[r2SCAN] orthorhombic intermetallic Ca2Ni2Au [Immm, No. 71]: small-sphere absorption in water over the 400–700 nm range = 18 μm²/μm³, small-sphere absorption in water over the 700–1350 nm range = 6.8 μm²/μm³
[r2SCAN] tetragonal Cr2GeMnN [I4/mcm, No. 140]: ⟨q_Bader⟩(Cr) = 0.85 e, ⟨q_Bader⟩(Mn) = 0.85 e, ⟨q_Bader⟩(Ge) = -0.90 e, ⟨q_Bader⟩(N) = -1.65 e
[r2SCAN] monoclinic AuO4S [C2/c, No. 15]: E_f = -0.86 eV per atom
[r2SCAN+rVV10] CaBi2Se4 [Cmcm]: ⟨q_Bader⟩(Ca) = 1.53 e, ⟨q_Bader⟩(Bi) = 1.19 e, ⟨q_Bader⟩(Se) = -0.98 e
[r2SCAN] orthorhombic BaO7P2Pb [Pnma, No. 62]: E_f = -2.58 eV per atom
[r2SCAN+rVV10 shifted to the HSE06 gap] monoclinic rubidium thallium niobium bromide RbTl2NbBr8 [P2/m, No. 10]: refractive index at 589 nm at 4° to the c axis = 1.41, real part of the refractive index for E ∥ b at 589 nm = 1.55, refractive index at 589 nm nearly normal to the bc plane = 2.51
[r2SCAN+rVV10] tetragonal potassium zinc chloride K3ZnCl5 [I4/mcm, No. 140]: per-atom electron population of the occupied K(3p) states = 6.0, centre of gravity of the occupied K 3p states with respect to the top of the valence band = -11.68 eV, per-atom electron population of the occupied Zn(3d) states = 10, centre of gravity of the occupied Zn 3d states with respect to the top of the valence band = -5.39 eV, per-atom electron population of the occupied Cl(3p) states = 5.7, centre of gravity of the occupied Cl 3p states with respect to the top of the valence band = -1.50 eV
[r2SCAN + spin-orbit coupling] Na3PdIn3O8 [R-3m]: spin-splitting energy ΔE (VB) = 0.00 meV, k-linear spin-splitting coefficient of the valence band = 0.00 eV Å, spin-orbit-induced spin splitting in the conduction band = 0.00 meV, conduction band spin splitting parameter α_c = 0.00 eV Å